Calculated properties

Q: What does r²SCAN with semicore states give for an O atom (bonded to 3 In and 1 Ga at 1.86 to 2.65 Å) in amorphous In-Ga-Zn oxide (In:Ga:Zn = 3:1:1) (defect-free, quenched sample 6) (remark: such values missed their lab check; a learned potential made the glass; the sign means little, as η is near 1)?
A: The quadrupole coupling C_Q of ¹⁷O is 2.20 MHz.

Task: estimate the LAK on r²SCAN geometries result for an O atom (bonded to 3 In and 1 Ga; 2.37 Å from the defect) at interstitial H (charge +1; as a hydroxyl; nearest metals In at 2.4 Å, In at 2.6 Å, Ga at 2.8 Å, In at 2.8 Å and In at 3.0 Å) in non-crystalline In-Ga oxide of metal composition In:Ga = 3:1 (remark: such values missed their lab check; a learned potential made the glass; includes a lasting rearrangement of the glass).
Answer: quadrupole coupling C_Q of ¹⁷O 2.89 MHz

Task: estimate the HSE06 on r²SCAN geometries result for an O atom (bonded to 4 In; 2.55 Å from the defect) at interstitial H (charge -1; as a hydroxyl; nearest metals In at 2.4 Å, Ga at 2.5 Å, In at 2.5 Å, In at 2.6 Å and Zn at 2.7 Å) in amorphous indium gallium zinc oxide with an atomic ratio of In:Ga:Zn = 4:1:1 (remark: such values missed their lab check; a learned potential made the glass; it may ionize in a larger cell; metals trap two of the electrons, and in HSE06 such forms are almost never as stable as charge +1; includes a lasting rearrangement of the glass).
Answer: quadrupole coupling C_Q of ¹⁷O 3.07 MHz

Task: estimate the LAK on r²SCAN geometries result for an O atom (bonded to 4 Zn; 3.61 Å from the defect) at interstitial H (charge -1; as H on metal; nearest metals Zn at 1.7 Å, In at 1.9 Å, Zn at 2.2 Å, Zn at 3.3 Å and Zn at 3.3 Å) in amorphous indium gallium zinc oxide with an atomic ratio of In:Ga:Zn = 5:1:6 (remark: such values missed their lab check; a learned potential made the glass; usually not the lowest form at this charge; the sign means little, as η is near 1).
Answer: quadrupole coupling C_Q of ¹⁷O 1.29 MHz